compound  space group  theory  magnetic moment per atom [μB/atom]
AuIr2Ca6  Immm  r2SCAN  0.0
CoNiIr  C2/m  r2SCAN  1.2
Co5CrAs  P4/mmm  r2SCAN  0.0
BiZn2Sr5  I4/mcm  r2SCAN  0.2